Within PBEsol, hexagonal GaP (-1% strain applied along the [11-20] axis) is found to have an energy relative to the unstrained cell of 0.961 meV/atom and a uniaxial stress, positive in tension of -1.447 GPa.
SnSi7C4Ge4 [P3m1] (+0.8% biaxial strain in the (0001) plane) was studied in PET-OMat-S (machine-learned potential), where its energy relative to the unstrained cell equals 1.125 meV/atom and its mean in-plane stress, positive in tension equals 1.383 GPa.
Within PBE, monoclinic hafnium selenide HfSe2 [No. 14] ((100) plane strained biaxially by +2%, remaining dimensions unchanged) is found to have an energy relative to the unstrained cell of 9.430 meV/atom and a mean in-plane stress, positive in tension of 3.074 GPa.
tetragonal mercury zinc telluride Hg4ZnTe5 [No. 119] (biaxially strained by +0.75% in the (110) plane) was studied in AM05, where its energy relative to the unstrained cell equals 0.474 meV/atom and its mean in-plane stress, positive in tension equals 0.281 GPa.